Relaxed structures from a DFT study of interstitial H near the interface of pseudomorphic Al0.25Ga0.75As on GaAs(001)

They can include metastable forms and reference structures, such as a clean host or a free molecule. Learned potentials proposed many of the starting structures, and made any amorphous part.

A periodic cell (Al24As192Ga168H, charge +1), relaxed in HSE06:
385
Lattice="11.3359 11.3359 0 -11.3359 11.3359 0 0 0 34.0223" pbc="T T T"
As 1.415 1.414 0.685
As -1.418 4.252 0.684
As -4.25 7.081 0.687
As 1.417 7.083 0.685
As 7.086 7.085 0.685
As -7.079 9.904 0.673
As -1.413 9.917 0.689
As 4.253 9.922 0.685
As 9.92 9.92 0.687
As -4.244 12.744 0.68
As 1.419 12.751 0.687
As 7.082 12.754 0.687
As -7.081 15.585 0.682
As -1.4 15.583 0.673
As 4.251 15.589 0.687
As 1.416 18.419 0.689
Ga -0.008 2.829 2.098
Ga -2.835 5.665 2.104
Ga 2.837 5.665 2.092
Ga -5.668 8.495 2.104
Ga 0.003 8.499 2.105
Ga 5.673 8.51 2.098
Ga -8.506 11.308 2.078
Ga -2.83 11.332 2.106
Ga 2.837 11.338 2.105
Ga 8.501 11.337 2.101
Ga -5.661 14.163 2.086
Ga 0.007 14.17 2.104
Ga 5.666 14.172 2.103
Ga -2.807 17.008 2.079
Ga 2.834 17.004 2.105
Ga 0 19.838 2.105
As -1.419 1.417 3.526
As -4.256 4.253 3.525
As 1.413 4.254 3.517
As -7.085 7.083 3.526
As -1.413 7.081 3.526
As 4.249 7.087 3.517
As -9.919 9.918 3.525
As -4.246 9.91 3.521
As 1.419 9.917 3.525
As 7.085 9.922 3.526
As -7.068 12.71 3.486
As -1.407 12.747 3.522
As 4.25 12.757 3.525
As -4.21 15.572 3.487
As 1.417 15.589 3.527
As -1.415 18.42 3.526
Ga -0.022 5.645 4.942
Ga -2.837 8.493 4.944
Ga 2.858 8.525 4.941
Ga 8.507 8.509 4.938
Ga -5.664 11.315 4.942
Ga 0.009 11.339 4.945
Ga 5.672 11.347 4.936
Ga 11.329 11.331 4.939
Ga -8.542 14.084 4.857
Ga -2.813 14.166 4.941
Ga 2.835 14.174 4.943
Ga 8.491 14.166 4.935
Ga -5.583 17.045 4.859
Ga 0.004 17.006 4.942
Ga 5.664 17.003 4.944
Ga 2.832 19.834 4.941
As -6.862 15.364 6.14
As 1.364 7.139 6.339
As -4.22 12.722 6.35
As -1.439 4.253 6.365
As -4.256 7.086 6.365
As -7.086 9.914 6.364
As -1.428 9.929 6.354
As 4.249 9.94 6.365
As 9.92 9.918 6.366
As -9.923 12.746 6.367
As 1.416 12.759 6.365
As 7.083 12.756 6.366
As -1.412 15.588 6.364
As 4.249 15.589 6.364
As -4.244 18.425 6.368
As 1.418 18.42 6.364
H 3.581 4.917 7.007
Ga -0.026 2.831 7.761
Ga -2.848 5.674 7.791
Ga -5.671 8.501 7.788
Ga -0.042 8.544 7.802
Ga 5.671 8.528 7.761
Ga -8.502 11.325 7.782
Ga -2.824 11.326 7.796
Ga 8.501 11.338 7.779
Ga 2.828 11.35 7.791
Ga -5.59 14.092 7.831
Ga 0.001 14.173 7.788
Ga 5.665 14.173 7.782
Ga -2.823 17.004 7.782
Ga 2.834 17.005 7.784
Ga 0.002 19.836 7.78
Ga 2.512 5.99 8.112
As -1.418 1.417 9.203
As -7.086 7.084 9.203
As -1.431 7.092 9.21
As -4.257 9.921 9.206
As 1.41 9.934 9.21
As 7.085 9.92 9.203
As -7.093 12.746 9.208
As -1.419 12.759 9.206
As 4.25 12.759 9.205
As -4.244 15.595 9.208
As 1.418 15.589 9.203
As 7.079 15.588 9.205
As -1.414 18.421 9.202
As 1.417 21.252 9.202
As 1.357 4.223 9.261
As 4.279 7.145 9.262
Ga -8.502 8.5 10.624
Ga -2.846 8.509 10.635
Ga -11.335 11.333 10.619
Ga -5.669 11.333 10.635
Ga -0.007 11.348 10.635
Ga 5.667 11.343 10.62
Ga -2.831 14.171 10.635
Ga 2.832 14.174 10.626
Ga 8.495 14.171 10.62
Ga 0.002 17.004 10.624
Ga 5.664 17.006 10.626
Ga -2.831 19.838 10.619
Ga -0.05 5.683 10.672
Ga 2.819 8.553 10.672
Ga -8.483 14.168 10.65
Ga -5.666 16.985 10.65
As 1.414 1.416 12.04
As -4.258 7.086 12.045
As 7.086 7.088 12.04
As -7.089 9.918 12.044
As -1.422 9.924 12.044
As 9.919 9.919 12.037
As -4.253 12.755 12.043
As 1.415 12.76 12.045
As 7.084 12.754 12.04
As -1.416 15.591 12.044
As 4.249 15.589 12.042
As 1.417 18.421 12.039
As -1.443 4.245 12.065
As 4.248 4.254 12.063
As 1.409 7.093 12.053
As 4.257 9.945 12.065
Ga -0.001 2.834 13.466
Ga -2.851 5.675 13.477
Ga 2.825 5.676 13.476
Ga -5.672 8.504 13.466
Ga -0.01 8.512 13.472
Ga 5.668 8.503 13.466
Ga -8.503 11.335 13.464
Ga -2.837 11.339 13.467
Ga 8.502 11.336 13.458
Ga 2.827 11.353 13.477
Ga -5.663 14.165 13.474
Ga -0.002 14.174 13.466
Ga 5.665 14.173 13.46
Ga -2.833 17.005 13.464
Ga 2.832 17.006 13.462
Ga 0 19.838 13.458
As 1.413 4.252 14.881
As -1.423 7.088 14.882
As 4.25 7.089 14.881
As -4.254 9.921 14.879
As 1.414 9.924 14.882
As 7.087 9.92 14.876
As -7.088 12.752 14.88
As -1.419 12.756 14.879
As 4.252 12.762 14.884
As 9.917 12.752 14.876
As -4.25 15.59 14.88
As 1.416 15.59 14.878
As 7.076 15.586 14.884
As -1.417 18.424 14.876
As 4.247 18.422 14.878
As 1.414 21.255 14.876
Ga -0.001 -0.001 16.296
Ga -2.835 2.834 16.297
Ga 2.833 2.835 16.3
Ga -0.004 5.671 16.299
Ga 5.667 5.669 16.298
Ga -8.504 8.503 16.297
Ga -2.838 8.506 16.301
Ga 2.831 8.506 16.3
Ga 8.503 8.503 16.297
Ga -5.669 11.336 16.299
Ga -0.004 11.34 16.3
Ga 5.668 11.337 16.295
Ga -2.834 14.171 16.3
Ga 2.832 14.176 16.302
Ga -0.001 17.006 16.296
Ga 5.661 17.006 16.3
As 1.415 1.416 17.71
As -1.418 4.252 17.711
As 4.251 4.253 17.711
As -4.255 7.085 17.712
As 1.415 7.086 17.711
As 7.084 7.086 17.71
As -7.086 9.92 17.711
As -1.419 9.922 17.713
As 4.252 9.922 17.711
As 9.919 9.92 17.711
As -4.253 12.754 17.711
As 1.415 12.755 17.712
As 7.084 12.752 17.71
As -1.417 15.59 17.712
As 4.249 15.591 17.716
As 1.415 18.422 17.71
Ga -0.001 2.834 19.128
Ga -2.836 5.669 19.129
Ga 2.833 5.669 19.129
Ga -5.67 8.503 19.13
Ga -0.002 8.504 19.129
Ga 5.668 8.503 19.128
Ga -8.503 11.337 19.13
Ga -2.836 11.338 19.131
Ga 2.833 11.338 19.129
Ga 8.502 11.336 19.129
Ga -5.669 14.171 19.13
Ga -0.001 14.172 19.13
Ga 5.667 14.17 19.129
Ga -2.835 17.005 19.13
Ga 2.831 17.007 19.132
Ga -0.001 19.839 19.129
As -1.416 1.416 20.545
As -4.253 4.252 20.546
As 1.415 4.252 20.545
As -7.085 7.085 20.548
As -1.417 7.084 20.545
As 4.252 7.084 20.545
As -9.921 9.921 20.546
As -4.254 9.921 20.547
As 1.415 9.921 20.545
As 7.084 9.92 20.545
As -7.085 12.752 20.546
As -1.417 12.753 20.547
As 4.252 12.752 20.546
As -4.253 15.589 20.546
As 1.414 15.589 20.548
As -1.416 18.42 20.546
Al 0 0 21.961
Ga -2.834 2.834 21.962
Ga 2.833 2.835 21.963
Al -5.668 5.668 21.96
Al 0 5.668 21.959
Al 5.667 5.669 21.96
Ga -8.503 8.503 21.964
Ga -2.835 8.503 21.962
Ga 2.833 8.502 21.961
Ga 8.502 8.502 21.963
Al -5.669 11.337 21.962
Al -0.001 11.337 21.96
Al 5.668 11.336 21.96
Ga -2.835 14.171 21.963
Ga 2.834 14.171 21.962
Al -0.001 17.005 21.962
As 1.415 1.415 23.375
As -1.414 4.253 23.374
As 4.253 4.254 23.375
As -4.254 7.083 23.375
As 1.414 7.083 23.374
As 7.082 7.083 23.375
As -7.083 9.922 23.376
As -1.415 9.922 23.375
As 4.253 9.921 23.374
As 9.921 9.921 23.375
As -4.254 12.751 23.376
As 1.414 12.751 23.375
As 7.083 12.75 23.374
As -1.416 15.59 23.376
As 4.253 15.589 23.375
As 1.414 18.419 23.376
Ga 0 2.834 24.793
Ga -2.833 5.668 24.792
Ga 2.834 5.668 24.793
Ga -5.668 8.502 24.794
Ga 0 8.502 24.793
Ga 5.667 8.502 24.793
Ga -8.502 11.337 24.794
Ga -2.834 11.336 24.794
Ga 2.834 11.335 24.792
Ga 8.502 11.336 24.793
Ga -5.669 14.17 24.794
Ga 0 14.17 24.794
Ga 5.668 14.17 24.792
Ga -2.835 17.004 24.794
Ga 2.834 17.004 24.794
Ga 0 19.838 24.794
As -1.415 1.415 26.211
As -4.252 4.253 26.21
As 1.415 4.253 26.212
As -7.083 7.083 26.212
As -1.415 7.083 26.211
As 4.253 7.083 26.212
As -9.921 9.921 26.212
As -4.253 9.921 26.213
As 1.415 9.921 26.211
As 7.083 9.921 26.211
As 4.253 12.75 26.21
As -7.083 12.751 26.213
As -1.415 12.751 26.213
As -4.253 15.589 26.213
As 1.415 15.589 26.212
As -1.415 18.419 26.212
Al 0 0 27.625
Ga -2.833 2.834 27.624
Ga 2.834 2.834 27.625
Al -5.666 5.667 27.624
Al 0 5.668 27.625
Al 5.668 5.668 27.626
Ga -8.502 8.502 27.625
Ga -2.833 8.501 27.625
Ga 2.834 8.502 27.625
Ga 8.502 8.502 27.624
Al -5.668 11.336 27.627
Al 0.001 11.335 27.625
Al 5.668 11.335 27.624
Ga -2.834 14.17 27.626
Ga 2.835 14.168 27.623
Al 0 17.004 27.626
As 1.415 1.415 29.041
As -1.415 4.253 29.04
As 4.253 4.252 29.041
As -4.252 7.082 29.04
As 1.415 7.083 29.041
As 7.083 7.083 29.041
As -7.083 9.92 29.042
As -1.414 9.92 29.04
As 4.253 9.921 29.04
As 9.921 9.921 29.04
As -4.252 12.75 29.043
As 1.416 12.75 29.04
As 7.083 12.751 29.039
As -1.415 15.588 29.042
As 4.255 15.587 29.037
As 1.416 18.418 29.041
Ga -0.001 2.833 30.457
Ga -2.834 5.667 30.458
Ga 2.834 5.668 30.456
Ga -5.667 8.5 30.457
Ga 0 8.502 30.458
Ga 5.668 8.503 30.457
Ga -8.503 11.335 30.458
Ga -2.832 11.334 30.457
Ga 2.835 11.336 30.458
Ga 8.502 11.336 30.455
Ga -5.668 14.169 30.458
Ga 0.002 14.169 30.456
Ga 5.669 14.169 30.456
Ga -2.833 17.004 30.457
Ga 2.837 17 30.452
Ga -0.001 19.838 30.456
As -1.416 1.414 31.877
As -4.254 4.253 31.877
As 1.415 4.253 31.877
As -1.414 7.082 31.879
As 4.254 7.082 31.878
As -9.922 9.92 31.878
As -4.25 9.918 31.877
As 1.415 9.921 31.879
As 7.083 9.923 31.877
As -7.081 12.748 31.879
As -1.411 12.747 31.877
As 4.254 12.751 31.877
As -4.252 15.588 31.879
As 1.419 15.588 31.875
As -1.414 18.419 31.878
As 4.255 18.413 31.874
Ga 2.832 2.831 33.286
Al -5.667 5.666 33.292
Al 0 5.666 33.291
Al 5.671 5.669 33.289
Ga -2.833 8.5 33.291
Ga 2.836 8.503 33.287
Ga 8.503 8.505 33.287
Al -5.666 11.331 33.288
Al 0.002 11.335 33.294
Al 5.669 11.338 33.29
Al 11.333 11.335 33.29
Ga -2.829 14.168 33.285
Ga 2.836 14.17 33.289
Ga 8.5 14.168 33.287
Al 0.009 17.005 33.285
Ga 2.832 19.828 33.281

A periodic cell (Al24As192Ga168H, net moment 1 μB), relaxed in HSE06:
385
Lattice="11.3359 11.3359 0 -11.3359 11.3359 0 0 0 34.0223" pbc="T T T"
As -1.411 4.245 0.688
As -4.245 7.073 0.686
As 1.422 7.077 0.691
As -7.072 9.884 0.656
As -1.407 9.912 0.689
As 4.26 9.915 0.688
As -9.918 12.744 0.686
As -4.241 12.74 0.678
As 1.426 12.744 0.686
As 7.086 12.749 0.692
As -7.077 15.581 0.688
As -1.379 15.575 0.655
As 4.256 15.585 0.689
As -4.243 18.417 0.686
As 1.419 18.416 0.687
As -1.413 21.254 0.69
Ga 0.004 2.83 2.11
Ga -2.828 5.66 2.109
Ga 2.842 5.66 2.108
Ga -5.662 8.489 2.103
Ga 0.007 8.495 2.112
Ga 5.672 8.498 2.109
Ga -8.496 11.287 2.062
Ga -2.826 11.328 2.106
Ga 2.842 11.33 2.109
Ga 8.505 11.333 2.111
Ga -5.655 14.158 2.098
Ga 0.013 14.163 2.103
Ga 5.67 14.168 2.111
Ga -2.784 16.997 2.061
Ga 2.837 17.001 2.108
Ga 0.002 19.836 2.111
As -1.414 1.416 3.53
As -4.251 4.25 3.529
As 1.419 4.252 3.531
As -7.083 7.082 3.527
As -1.409 7.075 3.528
As 4.252 7.082 3.531
As -9.917 9.918 3.524
As -4.244 9.906 3.519
As 1.426 9.912 3.528
As 7.085 9.918 3.53
As -7.074 12.685 3.462
As -1.403 12.745 3.52
As 4.253 12.751 3.529
As -4.184 15.577 3.462
As 1.419 15.586 3.527
As -1.414 18.418 3.523
Ga 0.003 0.001 4.948
Ga -5.668 5.667 4.948
Ga -8.502 8.501 4.943
Ga -2.83 8.493 4.943
Ga 8.502 8.5 4.947
Ga -5.66 11.323 4.938
Ga 0.008 11.331 4.944
Ga 5.67 11.337 4.947
Ga -8.514 14.075 4.851
Ga -2.821 14.162 4.936
Ga 2.834 14.169 4.947
Ga 8.501 14.168 4.946
Ga -5.572 17.016 4.852
Ga 0.001 17.004 4.944
Ga 0 5.665 4.962
Ga 2.837 8.502 4.961
As -6.741 15.243 6.011
As 1.417 1.424 6.37
As -1.427 4.255 6.37
As -4.253 7.087 6.366
As 1.367 7.136 6.375
As 7.078 7.086 6.37
As -7.084 9.919 6.362
As -1.417 9.918 6.357
As 4.247 9.929 6.37
As 9.919 9.919 6.364
As -4.199 12.701 6.354
As 1.415 12.755 6.366
As 7.084 12.754 6.367
As -1.417 15.586 6.362
As 4.25 15.588 6.365
As 1.417 18.421 6.363
H 3.607 4.893 7.038
Ga -0.007 2.849 7.788
Ga -2.84 5.676 7.792
Ga -5.669 8.506 7.785
Ga -0.029 8.531 7.797
Ga 5.652 8.509 7.788
Ga -8.501 11.336 7.779
Ga -2.81 11.312 7.786
Ga 2.826 11.342 7.792
Ga 8.501 11.337 7.785
Ga -5.585 14.087 7.794
Ga -0.004 14.171 7.785
Ga 5.666 14.172 7.785
Ga -2.834 17.003 7.779
Ga 2.832 17.006 7.783
Ga -0.001 19.839 7.782
Ga 2.648 5.854 7.99
As -1.42 1.422 9.202
As -4.256 4.255 9.206
As -7.088 7.088 9.201
As -1.433 7.097 9.215
As -9.921 9.923 9.199
As -4.258 9.926 9.206
As 1.405 9.935 9.215
As 7.08 9.922 9.202
As -7.097 12.766 9.2
As -1.424 12.76 9.206
As 4.247 12.758 9.206
As -4.264 15.599 9.2
As 1.414 15.59 9.201
As -1.421 18.423 9.199
As 1.341 4.263 9.276
As 4.239 7.161 9.275
Ga -0.003 0.004 10.619
Ga -2.84 2.839 10.624
Ga 2.824 2.852 10.629
Ga -5.674 5.673 10.623
Ga 5.65 5.678 10.628
Ga -8.506 8.506 10.619
Ga -2.85 8.511 10.631
Ga 8.498 8.505 10.619
Ga -5.679 11.345 10.621
Ga 5.663 11.342 10.624
Ga -0.009 11.352 10.631
Ga -2.843 14.181 10.621
Ga 2.829 14.176 10.624
Ga -0.004 17.008 10.619
Ga -0.057 5.683 10.676
Ga 2.819 8.559 10.675
As 1.41 1.423 12.039
As 4.241 4.261 12.048
As -4.263 7.09 12.047
As 7.079 7.091 12.039
As -7.093 9.925 12.039
As -1.426 9.928 12.043
As 9.914 9.924 12.036
As -4.26 12.761 12.037
As 1.412 12.765 12.047
As 7.079 12.758 12.041
As -1.423 15.595 12.039
As 4.245 15.593 12.041
As 1.412 18.426 12.037
As -1.457 4.254 12.076
As 1.4 7.101 12.054
As 4.248 9.958 12.075
Ga -0.008 2.838 13.461
Ga -2.863 5.676 13.483
Ga 2.821 5.681 13.463
Ga -5.679 8.51 13.46
Ga -0.014 8.515 13.47
Ga 5.664 8.51 13.462
Ga -8.51 11.341 13.457
Ga -2.843 11.345 13.458
Ga 8.498 11.34 13.457
Ga 2.825 11.364 13.483
Ga -5.674 14.176 13.459
Ga -0.008 14.181 13.46
Ga 5.661 14.177 13.46
Ga -2.84 17.012 13.457
Ga 2.828 17.01 13.458
Ga -0.005 19.843 13.455
As 1.409 4.257 14.877
As -1.429 7.094 14.883
As 4.245 7.093 14.877
As -9.925 9.923 14.874
As -4.259 9.926 14.876
As 1.409 9.931 14.883
As 7.082 9.925 14.878
As -7.092 12.759 14.874
As -1.425 12.761 14.876
As 4.247 12.772 14.892
As 9.912 12.756 14.878
As -4.256 15.594 14.874
As 1.411 15.595 14.877
As 7.066 15.59 14.892
As -1.422 18.428 14.874
As 4.242 18.427 14.877
Ga 2.828 2.839 16.292
Ga -0.008 5.674 16.293
Ga 5.662 5.674 16.291
Ga -8.509 8.508 16.294
Ga -2.844 8.511 16.298
Ga 2.828 8.51 16.295
Ga 8.499 8.508 16.294
Ga -5.675 11.342 16.292
Ga -0.009 11.346 16.297
Ga 5.664 11.342 16.295
Ga 11.33 11.339 16.293
Ga -2.84 14.177 16.293
Ga 2.826 14.185 16.303
Ga 8.496 14.173 16.296
Ga -0.006 17.011 16.293
Ga 5.653 17.011 16.302
As 1.412 1.42 17.708
As -1.422 4.256 17.71
As 4.247 4.256 17.708
As -4.259 7.09 17.712
As 1.411 7.089 17.709
As 7.08 7.089 17.708
As -7.09 9.924 17.709
As -1.423 9.927 17.712
As 4.248 9.925 17.71
As 9.916 9.923 17.711
As -4.257 12.758 17.709
As 1.41 12.76 17.712
As 7.08 12.756 17.713
As -1.421 15.593 17.709
As 4.242 15.597 17.722
As 1.411 18.426 17.712
Ga -0.004 2.837 19.125
Ga -2.839 5.672 19.126
Ga 2.83 5.672 19.124
Ga -5.674 8.508 19.128
Ga -0.005 8.507 19.125
Ga 5.665 8.506 19.125
Ga -8.506 11.34 19.126
Ga -2.84 11.342 19.128
Ga 2.829 11.341 19.126
Ga 8.499 11.339 19.128
Ga -5.673 14.174 19.125
Ga -0.006 14.176 19.128
Ga 5.663 14.174 19.129
Ga -2.838 17.008 19.126
Ga 2.825 17.012 19.134
Ga -0.004 19.842 19.128
As -1.417 1.418 20.545
As -4.255 4.256 20.546
As 1.414 4.255 20.544
As -7.087 7.089 20.549
As -1.418 7.087 20.544
As 4.25 7.086 20.543
As -9.923 9.924 20.546
As -4.256 9.924 20.546
As 1.413 9.923 20.544
As 7.081 9.922 20.545
As -7.086 12.755 20.545
As -1.42 12.755 20.546
As 4.249 12.754 20.546
As -4.256 15.591 20.545
As 1.41 15.592 20.549
As -1.419 18.422 20.546
Al -0.002 0.003 21.96
Ga -2.835 2.836 21.96
Ga 2.832 2.837 21.96
Al -5.671 5.671 21.96
Al -0.002 5.67 21.957
Al 5.665 5.67 21.959
Ga -8.505 8.506 21.964
Ga -2.836 8.505 21.96
Ga 2.832 8.503 21.959
Ga 8.499 8.504 21.962
Al -5.671 11.339 21.96
Al -0.003 11.338 21.959
Al 5.666 11.337 21.959
Ga -2.838 14.173 21.962
Ga 2.831 14.172 21.962
Al -0.004 17.007 21.962
As 1.415 1.416 23.375
As -1.414 4.254 23.373
As 4.253 4.254 23.375
As -4.254 7.084 23.374
As 1.414 7.083 23.373
As 7.081 7.083 23.375
As -7.083 9.924 23.376
As -1.416 9.922 23.374
As 4.253 9.92 23.373
As 9.921 9.922 23.375
As -4.255 12.752 23.376
As 1.413 12.751 23.374
As 7.083 12.751 23.373
As -1.417 15.59 23.376
As 4.252 15.59 23.375
As 1.413 18.42 23.376
Ga 0 2.835 24.793
Ga -2.832 5.668 24.791
Ga 2.834 5.668 24.793
Ga -5.668 8.503 24.793
Ga 0 8.502 24.792
Ga 5.667 8.502 24.793
Ga -8.502 11.338 24.795
Ga -2.834 11.336 24.794
Ga 2.834 11.334 24.791
Ga 8.502 11.336 24.793
Ga -5.669 14.171 24.795
Ga -0.001 14.17 24.793
Ga 5.668 14.169 24.791
Ga -2.836 17.004 24.795
Ga 2.833 17.004 24.794
Ga -0.001 19.839 24.795
As -1.413 1.414 26.211
As -4.249 4.251 26.208
As 1.417 4.252 26.212
As -7.081 7.082 26.211
As -1.413 7.081 26.21
As 4.254 7.081 26.212
As -9.92 9.921 26.212
As -4.252 9.92 26.213
As 1.417 9.919 26.211
As 7.084 9.919 26.211
As -1.414 12.749 26.213
As 4.255 12.747 26.208
As -7.082 12.75 26.214
As -4.253 15.588 26.214
As 1.416 15.587 26.211
As -1.415 18.418 26.212
Al 0.002 0 27.626
Ga -2.832 2.833 27.625
Al -5.663 5.666 27.622
Al 0.002 5.666 27.627
Ga -8.5 8.501 27.626
Ga -2.831 8.499 27.625
Ga 2.835 8.5 27.627
Ga 8.502 8.5 27.626
Al -5.666 11.334 27.628
Al 0.003 11.333 27.625
Al 5.669 11.334 27.625
Ga -8.501 14.169 27.628
Ga -2.833 14.168 27.628
Ga 2.836 14.164 27.621
Al -5.667 17.003 27.628
Al 0.001 17.002 27.626
As -1.412 4.25 29.041
As -4.248 7.078 29.039
As 1.419 7.079 29.042
As -7.08 9.918 29.042
As -1.409 9.915 29.039
As 4.256 9.918 29.041
As -9.918 12.748 29.043
As -4.25 12.748 29.043
As 1.42 12.746 29.039
As 7.086 12.748 29.038
As -7.08 15.586 29.043
As -1.412 15.586 29.042
As 4.262 15.58 29.03
As -4.25 18.416 29.043
As 1.418 18.416 29.039
As -1.413 21.255 29.039
Ga 2.844 16.993 30.444
Ga 0.003 2.831 30.462
Ga -2.83 5.664 30.461
Ga 2.837 5.664 30.462
Ga -5.663 8.496 30.457
Ga 0.004 8.498 30.461
Ga 5.671 8.499 30.462
Ga -8.499 11.332 30.461
Ga -2.828 11.329 30.456
Ga 2.838 11.332 30.461
Ga 8.504 11.334 30.457
Ga -5.664 14.166 30.462
Ga 0.006 14.165 30.457
Ga 5.673 14.165 30.458
Ga -2.83 17.001 30.461
Ga 0.002 19.836 30.457
As -4.249 4.247 31.878
As 1.419 4.249 31.881
As -1.409 7.077 31.88
As 4.258 7.078 31.881
As -4.245 9.912 31.874
As 1.421 9.915 31.88
As 7.087 9.92 31.878
As -7.079 12.745 31.88
As -1.406 12.742 31.874
As 4.26 12.746 31.878
As 9.923 12.746 31.878
As -4.248 15.585 31.88
As 1.431 15.583 31.867
As -1.41 18.417 31.878
As 4.26 18.402 31.866
As 1.417 21.251 31.878
Al 0.005 5.663 33.297
Ga -2.828 8.495 33.294
Ga 2.839 8.497 33.296
Al -5.66 11.326 33.287
Al 0.007 11.33 33.296
Al 5.674 11.333 33.296
Ga -8.499 14.163 33.295
Ga -2.824 14.161 33.285
Ga 2.842 14.165 33.292
Ga 8.505 14.164 33.294
Al -5.661 17 33.297
Al 0.022 17.002 33.276
Al 5.672 16.996 33.294
Ga -2.83 19.838 33.292
Ga 2.836 19.814 33.275
Al 0.001 22.668 33.294
